Simulation summary

We ran HSE06 ΔSCF on r2SCAN+rVV10 geometries on a surface Zn atom (bonded to 3 O, and to Cl of the adsorbate; 1.6 Å below the adsorbate-free surface's top heavy atom) beside reacted MoO2Cl2 (split into ClHMoO3 (with OH from the slab, with no bond to the surface) and Cl (on Zn)) on hydroxylated wurtzite ZnO(10-10) with 3.0 terminal OH, 3.0 bridging OH and 3.0 H2O per nm² (at a coverage of 0.75/nm²) (remark: its lab check passed, but had no case like this; other products may be lower) and found that its Zn 2p3/2 core-level shift with respect to the substrate line is 0.59 eV.